DFT results

We ran r2SCAN on TiNb₅C₂N₄ (space group P1, triclinic) and found that its mean density of states in a window of roughly ±0.4 eV centred on EF is 0.379 states/eV per atom. When Ge replacing Al (site 2 of 2) in Al₂B₃As₃Sb₂ (space group C2, monoclinic) (1 in 10) is calculated with r2SCAN, the mean density of states in a window of roughly ±0.4 eV centred on EF is 0.186 states/eV per atom. When a neutral Ga-on-Pd antisite in HfRuPdGa (space group I-4m2) (32-atom cell) is calculated with r2SCAN, the mean density of states in a window of roughly ±0.4 eV centred on EF is 0.386 states/eV per atom. We ran r2SCAN+SOC on Sn replacing Cu in infinite-layer CaCuO₂ (25% Sn) and found that its mean density of states in a window of roughly ±0.4 eV centred on EF is 0.212 states/eV per atom. We ran LDA+SOC on Li replacing Ag in Ag₄In (space group I4/m, tetragonal) (25% Li) and found that its mean density of states in a window of roughly ±0.4 eV centred on EF is 0.277 states/eV per atom. When LaGa₂Si₂ (space group P-3m1, trigonal) is calculated with vdW-DF3-opt2, the mean density of states in a window of roughly ±0.4 eV centred on EF is 0.407 states/eV per atom. When Ba₅Ga₂Al₃Sn (space group P-6m2, hexagonal) is calculated with MS-B86bl, the mean density of states in a window of roughly ±0.4 eV centred on EF is 0.404 states/eV per atom. We ran PBEsol on the neutral C vacancy (site 2 of 3) in Zr₄V₂C₃N₃ (space group P3m1, trigonal) (36-atom cell) (remark: doubtful: the cells may differ in a second way, such as a distortion that only some of them made, so their differences needn't come from the stated change) and found that its mean density of states in a window of roughly ±0.4 eV centred on EF is 0.421 states/eV per atom. We ran PBEsol on the neutral Zn vacancy (8-fold site) in Zr₅RhZn₄ (space group P4/mmm, tetragonal) (40-atom cell) and found that its mean density of states in a window of roughly ±0.4 eV centred on EF is 0.657 states/eV per atom. When Ta₂Nb₂W₅ (space group Immm, orthorhombic) is calculated with LDA, the mean density of states in a window of roughly ±0.4 eV centred on EF is 0.645 states/eV per atom. We ran HSE06 on Cu replacing Co in MgLaCoAl₂ (space group P4/mmm, tetragonal) (1 in 8) and found that its mean density of states in a window of roughly ±0.4 eV centred on EF is 0.317 states/eV per atom. When In₆Ga (space group C2/m, monoclinic) is calculated with r2SCAN, the mean density of states in a window of roughly ±0.4 eV centred on EF is 0.446 states/eV per atom. When SnSb11 (space group P3m1) is calculated with PBEsol, the mean density of states in a window of roughly ±0.4 eV centred on EF is 0.305 states/eV per atom. We ran OFR2 on Sn replacing Co in RhCo₈S₈ (space group I4/mmm, tetragonal) (1 in 16) and found that its mean density of states in a window of roughly ±0.4 eV centred on EF is 0.556 states/eV per atom. When Fe replacing Ni (next to 3 Al, 1 Cu, 4 Hf and 3 Ni) in Hf₂Ni₃CuAl₂ (space group P3m1, trigonal) (8.33% Fe) is calculated with vdW-DF2, the mean density of states in a window of roughly ±0.4 eV centred on EF is 0.622 states/eV per atom. When ZrTiMnRu (space group F-43m, cubic) is calculated with r2SCAN (remark: doubtful), the mean density of states in a window of roughly ±0.4 eV centred on EF is 0.796 states/eV per atom, the degree of spin polarisation around EF is -50.50 %, the largest single-site spin moment (m_max) is 2.266 μ_B and the orbital magnetic moment of the most magnetic element is 0.021 μ_B.